Simulation summary

Re₄B₅ (#194) / r²SCAN / density of B p states at the Fermi level: 0.033 per eV per atom of any kind